A neutral P-on-As antisite defect (site 3 of 3) in Al₆P₂As₃Sb (P3m1, no. 156) (48-atom cell) was studied in r2SCAN, where its mean outward shift of the defect site's first shell of neighbours equals -0.053 Å and its largest shift of a host atom equals 0.071 Å.

A Ge dopant on a Si site in Fe₅B₂Si (Fmmm, no. 69) (1 in 4) was studied in MACE-MPA-0 (machine-learned potential), where its substitution energy equals 1.00 eV.